DFT results

linear response in r2SCAN gives Rh2GeAs [Pmn2_1] an electron-phonon coupling strength of 0.23.

DFT (r2SCAN) gives Fe2LiSi [Pmmn] a ρ of 5.21 g/cm³, a cohesive energy (E_coh) of 4.00 eV/atom and a DOS(EF) of 0.426 per eV per atom.